crystal  space group  system  functional  result
cotunnite HfO2  -  (010) surface plane, film 4.9 angstroms in thickness  r2SCAN+rVV10  ionization potential (IP) 7.80 eV
ordered Mg0.4Cd0.6O  Imm2  -  HSEsol  calculated band gap 1.97 eV